crystal  symmetry  case  functional  remark  result
amorphous InGaZnO4 of low density (5.24 g/cm³)  -  O atom (neighbours Ga at 1.90 Å (which has 4 O), Ga at 1.90 Å (5 O), Zn at 2.03 Å (5 O), Zn at 2.23 Å (4 O); 3.82 Å from the defect) at an O vacancy holding two H (charge 0; as two H on metals; the missing O was bonded to 2 In and 2 Zn; nearest metals In at 1.9 Å, In at 2.2 Å, Zn at 2.3 Å, Zn at 2.3 Å and Ga at 3.4 Å)  r2SCAN ΔSCF  not checked against measurements; a learned potential made the glass  XPS chemical shift ΔEb of the O 1s level relative to its mean in the defect-free film 0.45 eV
α-quartz SiO2  P3221  interstitial C, charge 0, atom: O with 1 C at 1.24 Å, part of the defect  PBEsol ΔSCF on r2SCAN geometries  such values missed their lab check  O 1s core-level shift (CLS) referenced to the ideal bulk crystal -0.43 eV